Calculated properties

compound & space group & case & functional & remark & result \\
\hline
Zr5SnSb2 & C2/c, No. 15 & tin-site zinc (Zn(Sn)), substitution level 1/4 & DFT-HSE06 & - & electronic density of states near the Fermi level (within about 0.4 eV) 0.544 states/eV per atom \\
Fe3GaAl & R-3m & Cd substituting for Al, 25% Cd & SOGGA & - & electronic density of states near the Fermi level (within about 0.4 eV) 0.817 states/eV per atom; spin polarization near E_F -29.46 %; total spin magnetic moment of the cell 22.33 Bohr magnetons; maximum atom-resolved spin moment 1.993 Bohr magnetons \\
Ta3Mo5 & I4mm, No. 107 & tantalum-site titanium (Ti(Ta)) (next to 8 Mo and 6 Ta), substitution level 1/12 & optPBE-vdW & - & electronic density of states near the Fermi level (within about 0.4 eV) 0.584 states/eV per atom \\
Zr2CoPt3Si4 & P-4m2, No. 115 & - & DFT-HSE06 & - & electronic density of states near the Fermi level (within about 0.4 eV) 0.204 states/eV per atom; spin polarization near E_F 10.14 % \\
Co4Ga3Sn & R-3m & - & DFT (LDA) & - & electronic density of states near the Fermi level (within about 0.4 eV) 0.680 states/eV per atom; spin polarization near E_F 5.94 %; maximum atom-resolved spin moment 0.449 Bohr magnetons \\
AlB2-type VB2 & P6/mmm & Hf substituting for V, 1 in 8 & DFT-HSE06 & - & electronic density of states near the Fermi level (within about 0.4 eV) 0.290 states/eV per atom \\
Nb4AlC3 MAX phase & - & aluminum-site tin (Sn(Al)), 12.5% Sn-doped & DFT-r2SCAN & - & electronic density of states near the Fermi level (within about 0.4 eV) 0.319 states/eV per atom \\
Cu2VS4 & P-42m & - & vdW-DF & - & electronic density of states near the Fermi level (within about 0.4 eV) 0.621 states/eV per atom \\
YAgAl & P-6m2, No. 187 & neutral vacant yttrium site (Va(Y)) (site 1 of 2), supercell size: 36 atoms & DFT-HSE06 & doubtful: a label or description may not fit the structure that was computed & electronic density of states near the Fermi level (within about 0.4 eV) 0.420 states/eV per atom \\
Mn5Al8 & R3m, No. 160 & aluminum-site cadmium (Cd(Al)) (next to 9 Al and 3 Mn), substitution level 1/16 & DFT-PBEsol & doubtful & electronic density of states near the Fermi level (within about 0.4 eV) 0.614 states/eV per atom; spin polarization near E_F -16.67 %; total spin magnetic moment of the cell 10.67 Bohr magnetons; maximum atom-resolved spin moment 2.251 Bohr magnetons \\
D03 Cu3Al & - & aluminum-site platinum (Pt(Al)), substitution level 1/8 & DFT-r2SCAN & - & electronic density of states near the Fermi level (within about 0.4 eV) 0.256 states/eV per atom \\
CaCu2GaGe & Imm2, No. 44 & neutral vacant germanium site (Va(Ge)), supercell size: 25 atoms & DFT-HSE06 & - & electronic density of states near the Fermi level (within about 0.4 eV) 0.316 states/eV per atom \\
VFe5Pd2 & I4/mmm, No. 139 & - & DFT-r2SCAN & doubtful & electronic density of states near the Fermi level (within about 0.4 eV) 0.733 states/eV per atom; spin polarization near E_F -37.35 %; maximum atom-resolved spin moment 2.729 Bohr magnetons \\
Ti6CuRhPt4 & I4/mmm, No. 139 & - & DFT-PBEsol & - & electronic density of states near the Fermi level (within about 0.4 eV) 1.015 states/eV per atom; G_VRH 77.67 GPa; Young's modulus (Voigt–Reuss–Hill average) 206.6 GPa; Γ-point frequency of the computational cell's topmost phonon branch 309.1 cm-1; mixing enthalpy with respect to P4/mmm Ti3RhPt2 and P4/mmm Ti3CuPt2 -8.458 meV/atom; VRH Poisson's ratio 0.330 \\
Pt5Zn3 & Cmmm, No. 65 & zinc-site mercury (Hg(Zn)) (next to 8 Pt and 4 Zn), 8.33% Hg-doped & OFR2 & - & electronic density of states near the Fermi level (within about 0.4 eV) 0.529 states/eV per atom \\
TaNb7N4 & P3m1 & - & DFT-HSE06 & - & electronic density of states near the Fermi level (within about 0.4 eV) 0.343 states/eV per atom \\